First-principles data

Task: estimate the HSE06-D3(BJ)//r2SCAN+rVV10 result for the reaction HfCl4 → HfCl3* + Cl* at a full inhibitor layer of (dimethylamino)trimethylsilane (bound by SiMe3(NMe2) + H* → SiC3H9* + C2H7N; 2.8 per nm²), less one molecule per cell, on Cu2O(100) with 5.6×10¹⁴ cm⁻² bridging OH (copper native oxide model) (cell footprint 1.43 nm²) (remark: not checked against measurements; from a constrained structure, not a true saddle).
Answer: transition-state energy referenced to the reactants at infinite separation -1.38 eV, barrier height measured from the adsorbed state 0.33 eV and inhibitor-induced shift in transition-state energy (inhibited minus uninhibited surface, each at its best site) -0.10 eV

Q: What does optB88-vdW//r2SCAN+rVV10 give for the reaction O-H* + MoO2Br2 → O-MoO2Br* + HBr on amorphous Al2O3 with 7.2 OH per nm² (1.11 nm² cell) (remark: r2SCAN+rVV10 missed its lab check on barriers; one patch of a glass that a learned potential made; other bonds change too; the slab has a lower form)?
A: The transition-state energy referenced to the reactants at infinite separation is -0.95 eV.

Task: estimate the r2SCAN+rVV10 result for the reaction Si-Si + H2O → Si-OH + H-Si of one molecule with one Si-Si bond in a-SiOₓ (x = 1.75, Si40O70 model) (minimum from a search over such bonds) (remark: barely checked against measurements; the glass is a bond-switching model; probably about 0.2 eV too low, to judge by coupled cluster on molecules).
Answer: transition-state energy relative to the gas-phase molecule and pristine glass 1.52 eV

Task: estimate the r2SCAN+rVV10 result for the reaction Si-O + H2O → Si-OH + H-O of one molecule with one Si-O bond in a-SiO2 (averaged over 3 representative bonds) (remark: barely checked against measurements; a learned potential made the glass; probably about 0.2 eV too low, to judge by coupled cluster on molecules).
Answer: transition-state energy relative to the gas-phase molecule and pristine glass 1.22 eV and reaction barrier measured from the molecule's most stable state beside the bond 1.69 eV

Task: estimate the rev-vdW-DF2//r2SCAN+rVV10 result for the reaction MoOF4 → MoF4* + O* (with further changes of bonds) on bare C54-TiSi2(001) (1.57 nm² cell) (remark: r2SCAN+rVV10 missed its lab check on barriers; a higher saddle may lie on the way; a lower path may exist; its electronic state is in doubt; other bonds change too; the slab has a lower form).
Answer: transition-state energy referenced to the reactants at infinite separation -3.97 eV and largest local barrier along the path, from an on-path minimum 0.12 eV

Q: What does r2SCAN on r2SCAN+rVV10 geometries give for the reaction Si-C + H2S → Si-SH + H-C of one molecule with one Si-C bond in amorphous Si36N22C28H54 (SiCN:H, [H] = 39 at.%) (at a typical Si–C linkage of 1.84 Å, target Si bonded to 2 N and 2 C, leaving C to 2 H and 2 Si, with Si–C–X angles of 106°, 113° and 114°) (remark: barely checked against measurements; the glass is a bond-switching model; probably about 0.2 eV too low, to judge by coupled cluster on molecules)?
A: The transition-state energy relative to the gas-phase molecule and pristine glass is 2.39 eV and the reaction barrier measured from the molecule's most stable state beside the bond is 1.34 eV.

Task: estimate the optB88-vdW//r2SCAN+rVV10 result for the reaction Hf(NMe2)4 → C8H23HfN4* + H* (by C-H scission; Hf(NMe2)4 = tetrakis(dimethylamido)hafnium) at a full inhibitor layer of pyridine (bound by pyridine → C5H4N* + ½ H2; 4.7 per nm²) on W (110), bare (cell footprint 1.48 nm²) (remark: not checked against measurements; the inhibitors move aside, over an unknown barrier).
Answer: transition-state energy referenced to the reactants at infinite separation 1.54 eV, barrier height measured from the adsorbed state 2.39 eV, inhibitor-induced shift in transition-state energy (inhibited minus uninhibited surface, each at its best site) 4.47 eV and reaction energy to the adsorbed products, relative to the separated reactants 0.67 eV

Q: What does r2SCAN on r2SCAN+rVV10 geometries give for the reaction P=O + HF → P(F)-OH of one molecule with one P=O bond in phosphosilicate glass with one P to eight Si (modelled as Si32P4O74) (at one 1.45 Å bond picked as typical, with the attacked P bonded to O at 1.45, O at 1.57, O at 1.57 and O at 1.58 Å, and the double bond's O to 1 P) (remark: barely checked against measurements; the glass is a bond-switching model; probably about 0.2 eV too low, to judge by coupled cluster on molecules)?
A: The transition-state energy relative to the gas-phase molecule and pristine glass is 0.62 eV and the reaction barrier measured from the molecule's most stable state beside the bond is 1.28 eV.

Q: What does r2SCAN+rVV10 give for the reaction O-H* + HfCl4 → O-HfCl3* + HCl at a full inhibitor layer of butanethiol (bound by BuSH + OH* → C4H9S* + H2O; 3.3 per nm²) on amorphous HfO2 surface with an OH density of 6.7 nm⁻² (cell footprint 1.19 nm²) (remark: not checked against measurements; from a constrained structure, not a true saddle; one patch of a glass that a learned potential made)?
A: The transition-state energy referenced to the reactants at infinite separation is -0.76 eV, the barrier height measured from the adsorbed state is 0.74 eV and the inhibitor-induced shift in transition-state energy (inhibited minus uninhibited surface, each at its best site) is 0.88 eV.

Task: estimate the r2SCAN+rVV10 result for the reaction [C4H10O3P]H* + Ru(EtCp)2 → [C4H10O3P]Ru(EtCp)* + EtCpH (Ru(EtCp)2 = bis(ethylcyclopentadienyl)ruthenium) at a full inhibitor layer of butylphosphonic acid (bound by BuPO3H2 → PC4H10O3* + ½ H2; 5.7 per nm²), less one molecule per cell, on bare Ru(0001) (1.57 nm² cell) (remark: not checked against measurements; from a constrained structure, not a true saddle; the reference layer relaxed to a lower form).
Answer: transition-state energy referenced to the reactants at infinite separation 3.58 eV and barrier height measured from the adsorbed state 4.29 eV

Task: estimate the HSE06-D3(BJ)//r2SCAN+rVV10 result for the reaction AsH3(g) → AsH2* + H* (dissociative adsorption) at the two atoms of one dimer (bare Si and bare Si) on clean Si(001)-(2×1) with a single substitutional Sn in the top layer, at the nearest equivalent site not directly bonded to the reaction site (cell cross-section 2.36 nm² parallel to the surface) (remark: r2SCAN+rVV10 missed its lab check on barriers).
Answer: apparent barrier referenced to separated reactants -0.51 eV and reverse barrier 2.05 eV

Q: What does ωB97M-V//r2SCAN+rVV10 give for the reaction [C4H9O3P]H* + HfCl4 → [C4H9O3P]HfCl3* + HCl at a full inhibitor layer of butylphosphonic acid (bound by BuPO3H2 + OH* → PC4H10O3* + H2O; 4.7 per nm²) on amorphous Ta2O5 surface with an OH density of 4.7 nm⁻² (cell footprint 1.27 nm²) (remark: not checked against measurements; one patch of a glass that a learned potential made; the slab has a lower form)?
A: The transition-state energy referenced to the reactants at infinite separation is 0.12 eV, the barrier height measured from the adsorbed state is 0.69 eV and the energy of the separated products relative to the separated reactants is -0.43 eV.